DFT results

Within LDA, monoclinic NbPtS4 in P2/m is found to have an electronic density of states near the Fermi level (within about 0.2 eV) of 0.603 states/eV per atom.
Within LDA, monoclinic InAlB2Sb4 in Cm is found to have an electronic density of states near the Fermi level (within about 0.2 eV) of 0.129 states/eV per atom.
orthorhombic Ag2CuSn in Pmm2 (+2% biaxial strain in the (001) plane) was studied in r²SCAN (remark: doubtful: the k-mesh, or the interpolation on it, may be too coarse), where its electronic density of states near the Fermi level (within about 0.2 eV) equals 0.250 states/eV per atom.
Within PBEsol, Sc3CdB in Pm-3m (at 6 GPa) is found to have an electronic density of states near the Fermi level (within about 0.2 eV) of 1.576 states/eV per atom.